Computed values

RPBE//r²SCAN+rVV10 predicts that the reaction Ir(MeCp)(chd) → C12H14Ir* + H* (by C-H scission; Ir(MeCp)(chd) = (1,3-cyclohexadiene)(methylcyclopentadienyl)iridium) on pristine Ru(0001) (1.01 nm² supercell) (remark: not checked against measurements) has an energy change from isolated reactants to adsorbed products, surface annealed of -0.20 eV.
ωB97M-V//r²SCAN+rVV10 predicts that the reaction O-H* + Hf(NMe2)4 → O-Hf(NMe2)3* + HNMe2 (Hf(NMe2)4 = tetrakis(dimethylamido)hafnium) at a full inhibitor layer of imidazole (bound by imidazole + OH* → C3H3N2* + H2O; 3.3 per nm²), less one molecule per cell, on amorphous HfO₂ with 6.7×10¹⁴ OH/cm² (1.19 nm² supercell) (remark: not checked against measurements; one patch of a glass that a learned potential made) has a reaction energy from the separated reactants to the adsorbed products of -1.98 eV and a ΔE_rxn (separated reactants → separated products) of -1.27 eV.
HSE06-D3(BJ)//r²SCAN+rVV10 predicts that the reaction O-H* + MoCl5 → O-MoCl4* + HCl at a full inhibitor layer of (dimethylamino)dimethyl(octyl)silane (bound by SiMe2(nOct)(NMe2) + H* → SiC10H23* + C2H7N; 2.8 per nm²) on amorphous SiO₂ with 4.1×10¹⁴ OH/cm² (1.45 nm² supercell) (remark: not checked against measurements; one patch of a glass that a learned potential made; the slab has a lower form) has a reaction energy from the separated reactants to the adsorbed products of 2.35 eV.
RPBE//r²SCAN+rVV10 predicts that the reaction SiMe2(nOct)(NMe2) → SiMe2(nOct)* + NMe2* (SiMe2(nOct)(NMe2) = (dimethylamino)dimethyl(octyl)silane) on TiN(100) (clean surface) (1.78 nm² supercell) (remark: not checked against measurements) has an energy change from isolated reactants to adsorbed products, surface annealed of 2.35 eV.
optB88-vdW//r²SCAN+rVV10 predicts that the reaction [C4H7O2]* + Hf(NMe2)4 → NMe2* + [C4H7O2]Hf(NMe2)3* (Hf(NMe2)4 = tetrakis(dimethylamido)hafnium) at a full inhibitor layer of butanoic acid (bound by nPrCOOH → C4H7O2* + ½ H2; 6.1 per nm²), less one molecule per cell, on bare Cu(111) (1.48 nm² cell) (remark: not checked against measurements; a product has no bond to the surface, and might desorb) has a reaction energy from the separated reactants to the adsorbed products of -0.94 eV.